r²SCAN on r²SCAN+rVV10 geometries run on amorphous SiO2 with 4.1 OH per nm², C atom (in C4H8O; bonded to H, O and C, and to O of the surface) of reacted butanal (inserted into a surface Si-O bond), coverage 0.69 per nm² (remark: one small patch, and a learned potential made the glass; the surface is metastable, as it has a lower form; other products may be lower) finished: Q_Bader of C (ground state) = 1.05 e, q_Bader(C) with the core hole (hole charge included) = -0.03 e, Bader electron gain ΔN of the adsorbate in response to core ionization (overestimates the transferred charge) = 0.64